Simulation summary

[PBE0-D3(BJ)/SMD//B3LYP-D4] oxidation of the Ge–Sn bond in the GeSn cluster model Ge(OH)3-SnH3 by H2O2 in aqueous solution, explicit solvation by 3 extra waters, 1 molar etchant, oxidation in more than one elementary step (remark: this method missed its lab check): Gibbs energy change ΔG for forming the prereaction complex from the separated reactants at 25 °C = 17.6 kJ mol⁻¹, ΔG(separated reactants → TS1) for Ge-O formation with 3 H transfers at 25 °C = 86.9 kJ mol⁻¹, Gibbs free energy change for forming the intermediate adduct from the separated reactants at 25 °C = 48.5 kJ mol⁻¹, Gibbs energy of the second transition state relative to the separated reactants (Sn-O forms, Ge-Sn breaks, O-O breaks and 2 H transfers, 25 °C) = 105.7 kJ/mol, Gibbs energy ΔG of the post-reactive complex relative to the reactants at infinite separation (25 °C) = -330.1 kJ mol⁻¹